Calculated properties

Q: What does r2SCAN+rVV10//rev-vdW-DF2 give for cyclo[CH₂CH₂CH₂CHCH]* → cyclo[CH₂CH₂CHCHCH]* + H* on Si-terminated PtSi(011) (b < a < c) (remark: the same calculation in rev-vdW-DF2 missed its lab check; no saddle, as the path falls straight to the products)?
A: The E_max(proposed path) − E(adsorbed reactant) is 1.21 eV and the Ea,app along the proposed path (gas-phase reactant as reference) is -0.96 eV.

Q: What does rev-vdW-DF2 give for RuO(CH₂CHCHCH₂)* dissociation into RuO* and CH₂CHCHCH₂* on Ru(101̄5) (remark: this method missed its lab check; a bond is so stretched that an adsorbate may be little more than its pieces; the path may not begin at the reactant's pose; no saddle, as the path falls straight to the products)?
A: The E_max(proposed path) − E(adsorbed reactant) is 0.19 eV.

Task: estimate the r2SCAN+rVV10//rev-vdW-DF2 result for WO₂Br₂(ads) → WOBr₂(ads) + O(ads) on the W(110) surface (remark: the same calculation in rev-vdW-DF2 missed its lab check; a bond is so stretched that an adsorbate may be little more than its pieces; the barrier may be far too high, as the path may not begin at the reactant's lowest pose; no saddle, as the path falls straight to the products; further bonds break past the saddle).
Answer: E_max(proposed path) − E(adsorbed reactant) 0.51 eV

Q: What does optB88-vdW//rev-vdW-DF2 give for the reaction Al(CH3)2I* → Al(CH3)2* + I* on Al-terminated Al3Ti(110) (remark: the same calculation in rev-vdW-DF2 missed its lab check; an adsorbate has partly split; no saddle, as the path falls straight to the products; further bonds break past the saddle; the top lies below the separated reactants or products)?
A: The E_max(proposed path) − E(adsorbed reactant) is -0.02 eV.

Q: What does optB88-vdW//rev-vdW-DF2 give for dissociation of adsorbed Ir(CH₃C(O)CC(CH₃)O)(C₂H₄)₂ into adsorbed Ir(C₂H₄)₂ and adsorbed CH₃C(O)CC(CH₃)O on Ir(111) (remark: the same calculation in rev-vdW-DF2 missed its lab check; no saddle, as the path falls straight to the products; the top lies below the separated reactants or products)?
A: The E_max(proposed path) − E(adsorbed reactant) is -0.13 eV.

Q: What does rev-vdW-DF2 give for *CH₃CH₂NHCH₃ → *CH₃CHNHCH₃ + *H on the Ni/Si-terminated NiSi(111) facet (remark: this method missed its lab check; a much lower path may exist; no saddle was found on the path)?
A: The E_max(proposed path) − E(adsorbed reactant) is 1.27 eV and the Ea,app along the proposed path (gas-phase reactant as reference) is -0.30 eV.

Q: What does r2SCAN+rVV10//rev-vdW-DF2 give for the reaction Ru(acac)2(CO)* → Ru(acac)(CO)* + acac* on Al-terminated RuAl(100) (acac: acetylacetonate) (remark: the same calculation in rev-vdW-DF2 missed its lab check; no saddle was found on the path)?
A: The E_max(proposed path) − E(adsorbed reactant) is 0.47 eV.

Task: estimate the r2SCAN+rVV10//rev-vdW-DF2 result for the elementary step cyclo[CH(SiH₂)CHCHCHCH]* → c-C5H5* + SiH₂* on the nickel-terminated δ-Ni₂Si(100) surface (cell with b < a < c) (remark: the same calculation in rev-vdW-DF2 missed its lab check; no saddle, as the path falls straight to the products).
Answer: E_max(proposed path) − E(adsorbed reactant) 0.67 eV

Task: estimate the RPBE//rev-vdW-DF2 result for the reaction Al(CH3CH(CH2)CH3)2* → Al(CH3CH(CH2)CH3)* + CH3CH(CH2)CH3* on Al-terminated γ-TiAl(110) (remark: no saddle, as the path falls straight to the products; the top lies below the separated reactants or products).
Answer: E_max(proposed path) − E(adsorbed reactant) -0.06 eV

Q: What does RPBE//rev-vdW-DF2 give for the reaction Mo((CH3)3CNH)(NH)* → Mo(NH)* + (CH3)3CNH* on Mo/N-terminated β-Mo2N(001) (remark: no saddle was found on the path)?
A: The E_max(proposed path) − E(adsorbed reactant) is 1.31 eV.

Task: estimate the RPBE//rev-vdW-DF2 result for the reaction SiICH2CHCH2* → CH2CHCH2* + SiI* on Si-terminated NiSi2(111) (remark: no saddle, as the path falls straight to the products).
Answer: E_max(proposed path) − E(adsorbed reactant) 0.52 eV

Q: What does rev-vdW-DF2 give for the reaction Al(CH3CH(CH2)CH3)2F* → Al(CH3CH(CH2)CH3)F* + CH3CH(CH2)CH3* on Al/Co-terminated CoAl(110) (remark: this method missed its lab check; an earlier saddle may be higher; no saddle was found on the path; the top lies below the separated reactants or products)?
A: The E_max(proposed path) − E(adsorbed reactant) is -0.02 eV and the Ea,app along the proposed path (gas-phase reactant as reference) is -2.02 eV.

Task: estimate the r2SCAN+rVV10//rev-vdW-DF2 result for the reaction CuCl* → Cu* + Cl* on Al-terminated θ-CuAl2(001) precovered with 4.1 CH3 per nm² (1.46 nm² cell) (remark: the same calculation in rev-vdW-DF2 missed its lab check on clean surfaces' barriers; the surface itself rearranges; an adsorbed state may be short-lived; it may split as it lands; no saddle, as the path falls straight to the products).
Answer: E_max(proposed path) − E(adsorbed reactant) 0.14 eV

Q: What does r2SCAN+rVV10//rev-vdW-DF2 give for the reaction Rh(C2H4)(Cp)* → Rh(C2H4)* + (Cp)* on Rh(211) (remark: the same calculation in rev-vdW-DF2 missed its lab check; no saddle, as the path falls straight to the products; the slab's lower magnetic state isn't used)?
A: The E_max(proposed path) − E(adsorbed reactant) is 0.05 eV.

Q: What does RPBE//rev-vdW-DF2 give for the reaction Ir(CH2CHCH2)2(CH2CCH2)* → Ir(CH2CHCH2)2* + CH2CCH2* on Si-terminated IrSi(011) (axes b < a < c) (remark: the barrier may be far too high, as the path may not begin at the reactant's lowest pose; no saddle was found on the path)?
A: The E_max(proposed path) − E(adsorbed reactant) is 0.48 eV.

Task: estimate the optB88-vdW//rev-vdW-DF2 result for the reaction Al(N(CH3)2)(CH3)2* → Al(N(CH3)2)(CH3)* + CH3* on Al-terminated Al3Ta(110) (remark: the same calculation in rev-vdW-DF2 missed its lab check; an earlier saddle may be higher; no saddle was found on the path; the top lies below the separated reactants or products).
Answer: E_max(proposed path) − E(adsorbed reactant) -0.05 eV and Ea,app along the proposed path (gas-phase reactant as reference) -1.99 eV

Q: What does RPBE//rev-vdW-DF2 give for the splitting of Mo(OH)Cl₄* into MoCl₄* and OH* on the tetragonal MoSi₂(112) surface with silicon as the outermost layer (remark: no saddle was found on the path; further bonds break past the saddle)?
A: The E_max(proposed path) − E(adsorbed reactant) is 0.00 eV.

Q: What does r2SCAN+rVV10//rev-vdW-DF2 give for the dissociation of adsorbed HI into adsorbed H and I on Al/Ni-terminated NiAl(110) (remark: the same calculation in rev-vdW-DF2 missed its lab check; no saddle, as the path falls straight to the products; the top lies below the separated reactants or products)?
A: The E_max(proposed path) − E(adsorbed reactant) is -0.01 eV and the Ea,app along the proposed path (gas-phase reactant as reference) is -0.38 eV.

Q: What does RPBE//rev-vdW-DF2 give for SiH₂(ads) → SiH(ads) + H(ads) on the Co(0001) surface (remark: no saddle was found on the path)?
A: The E_max(proposed path) − E(adsorbed reactant) is 0.33 eV.

Task: estimate the RPBE//rev-vdW-DF2 result for *Ti(NH)I₂ → *Ti(NH)I + *I on the N/Ti-terminated TiN(100) facet (remark: no saddle was found on the path).
Answer: E_max(proposed path) − E(adsorbed reactant) 0.80 eV

Q: What does optB88-vdW//rev-vdW-DF2 give for the dissociation step *RhH(PF₃)₂ → *RhH(PF₃) + *PF₃ on the (110) facet of RhAl terminated by both Al and Rh (remark: the same calculation in rev-vdW-DF2 missed its lab check; no saddle, as the path falls straight to the products)?
A: The E_max(proposed path) − E(adsorbed reactant) is 0.66 eV.

Task: estimate the RPBE//rev-vdW-DF2 result for TaNCl₂(ads) → TaNCl(ads) + Cl(ads) on ε-TaN(101̄1) (N termination) (remark: no saddle, as the path falls straight to the products).
Answer: E_max(proposed path) − E(adsorbed reactant) 0.43 eV

Task: estimate the rev-vdW-DF2 result for on Ni(111), the step Ni(cyclo-CCHCHCHCH)(CH₂CHCH₂)(a) → Ni(CH₂CHCH₂)(a) + cyclo-CCHCHCHCH(a) (remark: this method missed its lab check; no saddle, and the path may rise further; the top lies below the separated reactants or products).
Answer: E_max(proposed path) − E(adsorbed reactant) 0.84 eV

Q: What does r2SCAN+rVV10//rev-vdW-DF2 give for Al(CH₃)₂I(ads) → Al(CH₃)₂(ads) + I(ads) on the Cu(111) surface (remark: the same calculation in rev-vdW-DF2 missed its lab check; no saddle was found on the path; the top lies below the separated reactants or products)?
A: The E_max(proposed path) − E(adsorbed reactant) is 0.07 eV and the Ea,app along the proposed path (gas-phase reactant as reference) is -1.97 eV.